DFT results

crystal, symmetry, lab value, functional, result
Sc6Zr2O (scandium zirconium oxide), No. 12, -, r2SCAN meta-GGA, density 4.05 g cm⁻³; signed distance to the hull of all other phases (positive above) 59 meV atom⁻¹; cohesive energy E_c 4.93 eV/atom; density of states at the Fermi energy 1.09 per eV per atom
Mn-Os compound MnOs, No. 221, -, r2SCAN meta-GGA, density 15.13 g cm⁻³; signed distance to the hull of all other phases (positive above) 56 meV atom⁻¹; cohesive energy E_c 5.73 eV/atom; density of states at the Fermi energy 0.43 per eV per atom
MnNi2As (manganese nickel arsenide), No. 225, -, r2SCAN meta-GGA, density 8.36 g cm⁻³; signed distance to the hull of all other phases (positive above) 152 meV atom⁻¹; cohesive energy E_c 4.03 eV/atom; density of states at the Fermi energy 0.48 per eV per atom
ceria (CeO2), -, "density = 7.216 g/cm³ (fluorite, 299 K, X-ray density)", r2SCAN meta-GGA, density 7.11 g cm⁻³; signed distance to the hull of all other phases (positive above) -129 meV atom⁻¹; cohesive energy E_c 6.94 eV/atom
RuAsTe, No. 14, "density = 8.58 g/cm³ (arsenopyrite type, 298 K, X-ray density)", r2SCAN meta-GGA, density 8.43 g cm⁻³; signed distance to the hull of all other phases (positive above) -50 meV atom⁻¹; cohesive energy E_c 4.29 eV/atom
CdBe2Se3 (cadmium beryllium selenide), No. 43, -, r2SCAN+rVV10, density 5.02 g cm⁻³; signed distance to the hull of all other phases (positive above) 47 meV atom⁻¹; cohesive energy E_c 3.69 eV/atom
Nb2PtTe6 (niobium platinum telluride), No. 12, -, r2SCAN+D4, density 7.86 g cm⁻³; signed distance to the hull of all other phases (positive above) 27 meV atom⁻¹; density of states at the Fermi energy 0.45 per eV per atom
CaGdHg2, Fm-3m, -, r2SCAN meta-GGA, density 9.53 g cm⁻³; signed distance to the hull of all other phases (positive above) -7 meV atom⁻¹; cohesive energy E_c 2.35 eV/atom; density of states at the Fermi energy 0.59 per eV per atom
ordered Sc0.25Ga0.75N, No. 8, -, r2SCAN meta-GGA, density 5.29 g cm⁻³; signed distance to the hull of all other phases (positive above) 133 meV atom⁻¹; cohesive energy E_c 4.84 eV/atom
CuMg2GaTe4 (copper magnesium gallium telluride), No. 121, -, r2SCAN meta-GGA, density 4.71 g cm⁻³; signed distance to the hull of all other phases (positive above) 39 meV atom⁻¹; cohesive energy E_c 3.07 eV/atom
Bi4CdO9, P2/c, -, r2SCAN meta-GGA, density 8.81 g cm⁻³; signed distance to the hull of all other phases (positive above) 32 meV atom⁻¹; cohesive energy E_c 3.65 eV/atom
Si3As4, No. 215, -, r2SCAN+rVV10, density 4.27 g cm⁻³; signed distance to the hull of all other phases (positive above) 53 meV atom⁻¹; cohesive energy E_c 3.87 eV/atom
NiSi2, Fm-3m, density = 4.89 g/cm³ (cubic), r2SCAN meta-GGA, density 4.89 g cm⁻³; signed distance to the hull of all other phases (positive above) -29 meV atom⁻¹; cohesive energy E_c 5.01 eV/atom; density of states at the Fermi energy 0.27 per eV per atom
TiSnO4, Cmmm, -, r2SCAN meta-GGA, density 5.67 g cm⁻³; signed distance to the hull of all other phases (positive above) 25 meV atom⁻¹; cohesive energy E_c 5.76 eV/atom
CaY4Si3O13, No. 173, -, r2SCAN meta-GGA, density 4.45 g cm⁻³; signed distance to the hull of all other phases (positive above) -15 meV atom⁻¹; cohesive energy E_c 6.89 eV/atom
Nd2MgNiO6 (neodymium magnesium nickel oxide), No. 148, -, r2SCAN+U, density 7.01 g cm⁻³; signed distance to the hull of all other phases (positive above) -3 meV atom⁻¹
Ba2InGaO5 (barium indium gallium oxide), No. 74, -, r2SCAN meta-GGA, density 6.33 g cm⁻³; signed distance to the hull of all other phases (positive above) -27 meV atom⁻¹; cohesive energy E_c 5.09 eV/atom
KLaSiSe4, P21, -, r2SCAN meta-GGA, density 4.15 g cm⁻³; signed distance to the hull of all other phases (positive above) -45 meV atom⁻¹; cohesive energy E_c 4.30 eV/atom
Sn2SiS6, No. 15, -, r2SCAN+rVV10, density 3.27 g cm⁻³; signed distance to the hull of all other phases (positive above) 99 meV atom⁻¹; cohesive energy E_c 3.86 eV/atom
ordered Mg0.25Hg0.25Zn0.5Se, No. 82, -, r2SCAN meta-GGA, density 5.54 g cm⁻³; signed distance to the hull of all other phases (positive above) 13 meV atom⁻¹; cohesive energy E_c 2.75 eV/atom
La2Pd4GaGe3 (lanthanum palladium gallium germanide), No. 115, -, r2SCAN meta-GGA, density 8.46 g cm⁻³; signed distance to the hull of all other phases (positive above) -6 meV atom⁻¹; cohesive energy E_c 4.77 eV/atom; density of states at the Fermi energy 0.56 per eV per atom
Co7Ge3 (cobalt germanide), No. 12, -, r2SCAN meta-GGA, density 9.09 g cm⁻³; signed distance to the hull of all other phases (positive above) 75 meV atom⁻¹; cohesive energy E_c 4.46 eV/atom; density of states at the Fermi energy 0.51 per eV per atom
GaGeSbO6, P42nm, -, r2SCAN+U, density 6.49 g cm⁻³; signed distance to the hull of all other phases (positive above) -2 meV atom⁻¹
14H-SiC, -, "SiC (moissanite, P63mc): density = 3.22 g/cm³ (synthetic); SiC (phase not stated): cohesive energy = 283 kcal/mol (heat of vaporization)", r2SCAN meta-GGA, density 3.22 g cm⁻³; signed distance to the hull of all other phases (positive above) -300 meV atom⁻¹; cohesive energy E_c 6.44 eV/atom